DFT results

| Formula | Space group | System | Functional | Remark | Result |
|---|---|---|---|---|---|
| β-Si3N4(0001) functionalized with NH2 at 6.0/nm² and NH at 6.0/nm² | - | band of the Si-N stretch of NH2 bonded to Si (2 modes per cell) at the reacting site before the step N-H* + SiMe2(NMe2)2 → N-SiMe(NMe2)2* + CH4, 1.5 nm² supercell | r²SCAN+rVV10 | such values missed their lab check in r2SCAN+rVV10 | mean harmonic wavenumber weighted by IR intensity 837 cm^-1; vibrational wavenumber in the harmonic approximation with hydrogen exchanged for deuterium 795 cm^-1 |
| α-cristobalite SiO2(101) with a single-silanol density of 4.9 nm⁻² | - | band of the bend of OH bonded to Hf and Si (mixed with the Si-O stretch of OH bonded to Si; bend of OH bonded to Si; the higher in wavenumber of 2 such; 2 modes per cell) at the reacting site before the step Hf-O-H* + GaMe3 → Hf-O-GaMe2* + CH4 (earlier: HfCl4 binds at O-H and loses Cl as HCl, then H2O replaces the grafted group's Cl with OH, releasing HCl (three times)), 1.6 nm² supercell | rev-vdW-DF2 | such values missed their lab check in r2SCAN+rVV10 | mean harmonic wavenumber weighted by IR intensity 980 cm^-1 |
| 2H-MoS2 | P63/mmc | C on S's site next to W on Mo's site, 2H polytype, at the measured lattice, charge 0, Cs symmetry, local vibrational mode: the highest of 3, mainly a stretch of W-C | r²SCAN | - | harmonic wavenumber 651 cm^-1; vibrational frequency in the harmonic approximation with the defect's C labelled as ¹³C rather than ¹²C 626 cm^-1 |
| GaN | - | Sc_Ga-F_N pair, charge +2, Cs symmetry, local vibrational mode: the only one, mainly a stretch of Sc-F, in a phonon gap | r²SCAN | its lab check passed, but had no case like this | harmonic wavenumber 424 cm^-1 |
| α-Al2O3 | R-3c | C on Al's site next to Si on Al's site, charge +1, C3 symmetry, local vibrational mode: the only one, 2-fold degenerate | r²SCAN | its lab check passed, but had no case like this | harmonic wavenumber 1103 cm^-1; harmonic vibrational wavenumber (fewer displacements, as in the comparison of functionals) 1105 cm^-1; vibrational frequency in the harmonic approximation with the defect's C labelled as ¹³C rather than ¹²C 1072 cm^-1 |
| bare Ir(111) | - | band of the symmetric C-H stretch of CH3 bonded to Ir (one mode per cell) at the reacting site before the step Me* → CH2* + H* (earlier: Me is adsorbed alone), 1.0 nm² cell | rev-vdW-DF2 | such values missed their lab check in r2SCAN+rVV10 | harmonic wavenumber 2929 cm^-1 |
| rutile GeO2 | - | V_O-Si_Ge pair, charge +2, C2v symmetry, local vibrational mode: the only one, mainly a stretch of O-Si | HSE06 at r²SCAN's lattice | its lab check passed, but had no case like this | harmonic wavenumber 957 cm^-1 |
| ferroelectric orthorhombic HfO2 | - | Y_Hf-C_O pair, charge -1, at a 4-fold site of O, C1 symmetry, local vibrational mode: the only one, an asymmetric Hf-C-Hf stretch | PBEsol at r²SCAN's lattice | its lab check passed, but had no case like this | harmonic wavenumber 842 cm^-1 |
| otherwise H-passivated (110) surface of Si | - | band of the bend of SiH bonded to three Si (4 modes per cell) beside the reacting site before the step Ga(CH3)3(g) → Ga(CH3)2* + CH3* (at two bonded surface atoms (bare Si and bare Si)), 1.3 nm² supercell | GGA-PBEsol | - | mean harmonic wavenumber weighted by IR intensity 591 cm^-1 |
| adsorbate-free Ru(0001) | - | band of the symmetric N-C stretch of CH3 bonded to N (one mode per cell) at the reacting site before the step NMe2* → MeN=CH2* + H* (earlier: NMe2 is adsorbed alone), 1.0 nm² supercell | GGA-PBEsol | such values missed their lab check in r2SCAN+rVV10 | harmonic wavenumber 926 cm^-1 |
| adsorbate-free Mo(110) | - | band of the symmetric Mo-Si stretch of SiH bonded to four Mo (one mode per cell) at the reacting site after the step SiH2* → SiH* + H* (earlier: SiH4 dissociates at its bond to H, then the fragment gives H to the face), 1.1 nm² supercell | r²SCAN+rVV10 | such values missed their lab check in r2SCAN+rVV10; the product may have lower forms | harmonic wavenumber 400 cm^-1; vibrational wavenumber in the harmonic approximation with hydrogen exchanged for deuterium 394 cm^-1 |
| zinc-blende ZnS(110) with 1 ML of H2S (one per surface Zn), one-third dissociated into SH and H | - | band of the wag of SH2 bonded to Zn (the 3rd highest in wavenumber of 3 such; one mode per cell) at the reacting site after the step S-H* + MoO2Cl2 → S-MoO2Cl* + HCl, 1.2 nm² supercell | rev-vdW-DF2 | the product may have lower forms | harmonic wavenumber 499 cm^-1 |
| hydroxylated hexagonal La2O3(0001) surface with 10.0 OH/nm² | - | band of the bend of OH bonded to Hf and two La (the highest in wavenumber of 3 such; one mode per cell) at the reacting site after the step O-H* + HfCl4 → O-HfCl3* + HCl, 1.2 nm² supercell | rev-vdW-DF2 | such values missed their lab check in r2SCAN+rVV10; one of several forms of this termination; the product may have lower forms | harmonic wavenumber 827 cm^-1 |
| a-InGaZnO4 terminated by OH at an areal density of 6.9 nm⁻² | - | band of the bend of OH bonded to Al and In (the lower in wavenumber of 2 such; 2 modes per cell) at the reacting site after the step O-H* + AlMe3 → O-AlMe2* + CH4, 1.2 nm² supercell | GGA-PBEsol | such values missed their lab check in r2SCAN+rVV10; one small patch, and a learned potential made the glass; the product may have lower forms; less sure, as it couples to atoms that were held | mean harmonic wavenumber weighted by IR intensity 385 cm^-1 |
| C | Fd-3m | interstitial N, charge -1, C2v symmetry, local vibrational mode: the 2nd highest of 2 | HSE06 at r²SCAN's lattice | - | harmonic wavenumber 1525 cm^-1 |
| wurtzite AlN | P63mc | B on Al's site next to Si on Al's site, charge 0, C1 symmetry, local vibrational mode: the highest of 3, mainly a stretch of N-Si | PBEsol at r²SCAN's lattice | - | harmonic wavenumber 947 cm^-1 |
| cubic Y2O3 | Ia-3, cubic | H_i-Ge_Y pair, charge +2, C1 symmetry, further mode above the host's phonon bands: the 3rd highest of 3, largest on an O with 1 Ge, 3 Y and 4 O as neighbours | r²SCAN | - | harmonic wavenumber 636 cm^-1 |
| H/Si0.75Ge0.25(001)-(2×1) (covered except at the reacting site) | - | band of the symmetric Si-H stretch of SiH3 bonded to Si (2 modes per cell) at the reacting site after the step Si2H6(g) → SiH3* + SiH3* (at the two atoms of one dimer (bare Si and bare Si)), 2.4 nm² supercell | r²SCAN+rVV10 | the product may have lower forms | mean harmonic wavenumber weighted by IR intensity 2194 cm^-1; fundamental frequency in the Morse oscillator model 2117 cm^-1; vibrational wavenumber in the harmonic approximation with hydrogen exchanged for deuterium 1561 cm^-1 |
| m-ZrO2 | - | H_i-Ta_Zr pair, charge -1, C1 symmetry, local vibrational mode: the 3rd highest of 3 | RPBE at r²SCAN's lattice | - | harmonic wavenumber 975 cm^-1 |